DFT results

When the (11-20) BeSnAs2 surface (space group R3m) (slab thickness = 6.0 Å) is calculated with BLYP+D3(BJ), the surface energy is 1.0 J/m².
We ran PET-MAD-S 1.6 (machine-learned potential) on ordered Cd0.375Mg0.5Zn0.125S0.625Se0.375 (space group Cm) and found that its volume is 25 Å³ per atom.